Computed values

According to r²SCAN, an interstitial Cu in fluorinated silica glass (SiOF) containing 7% F (charge +1, mean over cells' lowest sites) (remark: this method missed its lab check; the glass is a bond-switching model) has a shortest interatomic distance from Cu of 1.89 Å.
At the r²SCAN level, Ga-site Cu in the core of the 30° Ga-core Shockley partial in gallium arsenide [F-43m] (Burgers vector 1/6⟨112⟩, line along ⟨110⟩, glide plane (111), core structure: glide set, with its core atoms paired along the line, one defect per 16.0 Å of line) shows a d<sub>min</sub>(Cu–X) in bulk, X = any neighboring atom, charge state -2 of 2.35 Å and a Löwdin atomic charge on Cu in the bulk (q = -2) of 0.74 e.
At the r²SCAN level, interstitial Cu in amorphous SiOCN containing 11% H (charge +2, mean over cells' lowest sites) (remark: this method missed its lab check; the glass is a bond-switching model) shows a shortest interatomic distance from Cu of 1.98 Å.
At the RPBE level, Cu on Ni's site at the 1/2⟨110⟩ edge dislocation in Ni [Fm-3m] (Burgers vector 1/2⟨110⟩, line along ⟨112⟩, glide plane (111), one defect per 8.7 Å of line) shows a distance between Cu and its closest neighboring atom at the core of 2.45 Å, a Löwdin atomic charge of Cu at the dislocation core of 0.37 e, a core-centre distance of the minimum-energy site of 3.0 Å and an excess Voronoi volume of its most stable site in the clean dislocation core of 6.4 %.